crystal  space group  system  method  remark  average O–Si bond length over 2 bonds to the defect O [Å]  total spin magnetic moment [μB]
4H-silicon carbide  P6_3mc, #186  O atom occupying a C lattice site neighboring a S atom occupying a C lattice site, 4H structure, charge state +1, defect point group C1  DFT-r2SCAN  may depend on the cell's size and k-points  1.788  1